* Fe3O4 (Fd-3m), +1.6% biaxial strain in the (110) plane, other dimensions held: TPSS (remark: not the ground state) density of states within about 0.4 eV of the Fermi level 0.691 states/eV per atom, spin polarisation near the Fermi level -96.69 %, largest spin moment on one atom 3.508 μB [experiment: unstrained Fe3O4 (Fd-3m): ordered moment = 3.82 μB (for Fe, A site, polarized neutron diffraction)]